Simulation summary

| Formula | System | Method | Remark | ¹⁷O quadrupolar coupling constant C_Q [MHz] | EFG asymmetry parameter η |
|---|---|---|---|---|---|
| reduced-density amorphous InGaZnO4 (ρ = 5.24 g cm⁻³) | O atom (bonded to 2 Ga and 2 Zn at 1.88 to 2.08 Å), defect-free, quenched sample 8 | r²SCAN | such values missed their lab check; a learned potential made the glass | -2.88 | 0.41 |